{"formula": "monoclinic Hg2Zn2Te3S", "sg": "C2", "xc": "r2SCAN+rVV10", "lattice contribution to the thermal conductivity at 300 K, maximized over direction (Boltzmann equation, r2SCAN functional) [W/m-K]": 0.80}
{"formula": "CuMg2InSe4", "sg": "I-42m", "case": "temperature: 300", "xc": "r²SCAN", "lattice contribution to the thermal conductivity at 300 K, maximized over direction (Boltzmann equation, r2SCAN functional) [W/m-K]": 7.09, "κL (avg., isotopically pure, 300 K, r2SCAN-BTE) [W/m-K]": 6.78, "τ_4ph⁻¹/τ_tot⁻¹ for heat-carrying modes (r2SCAN-BTE, T = 300 K) [%]": 21.0, "phonon MFP at 50% of cumulative κL at 300 K from the Boltzmann transport equation with r2SCAN [nm]": 90.7, "aa component of the lattice thermal conductivity tensor at 300 K (BTE with r2SCAN force constants) [W/m-K]": 7.09, "lattice thermal conductivity along the b axis at 300 K (BTE, r2SCAN) [W/m-K]": 7.09}